We ran RPBE + defect scattering theory on the oxygen–vacancy complex (O<sub>i</sub>–Vac<sub>Al</sub>) in Al<sub>3</sub>V (space group I4/mmm) (vacant Al 2b site, D0_22 (TiAl3-type) lattice) (remark: not checked against measurements; only the initial slope, as a whole at.% may add far less; it's magnetic in only some functionals) and found that its Tr(Δρ<sub>0</sub>)/(3c) (c → 0) is 420 μΩ cm per at.%.
We ran PBEsol + defect scattering theory on the nitrogen–vacancy complex (N<sub>i</sub>–V<sub>Al</sub>) in Al<sub>3</sub>Ti (space group I4/mmm) (vacant Al 2b site, D0_22 (TiAl3-type) lattice) (remark: not checked against measurements) and found that its Tr(Δρ<sub>0</sub>)/(3c) (c → 0) is 15.9 μΩ cm per at.%.
We ran LAK + defect scattering theory on N at a vacancy of Au near Au on Al's site in AuAl<sub>2</sub> (space group Fm-3m) (remark: not checked against measurements; spin-orbit coupling would change it) and found that its dρ_0/dc (c → 0) is 21.1 μΩ cm per at.%.
When a single additional S atom in NiSi (space group Pnma) (on a Ni site, having kicked out the Ni atom) is calculated with LAK + defect scattering theory (remark: not checked against measurements; a host atom left its site as it relaxed; another form may be the real one; another form has nearly the same energy), the Tr(Δρ<sub>0</sub>)/(3c) (c → 0) is 37.0 μΩ cm per at.%.